First-principles data

When Hf8C5 (R-3m, rhombohedral) is calculated with DFT (r2SCAN), the cell volume per atom is 15 Å^3/atom.
We ran MACE-MPA-0 (machine-learned potential) on Ba2SnTiO6 (Amm2, orthorhombic) and found that its cell volume per atom is 14 Å^3/atom.